At the DFT (LDA) level, triclinic C5H9I4Hg2NO2 in No. 1 (remark: doubtful) shows a hole effective mass m_h* harmonically averaged over directions of 1.908 m_e.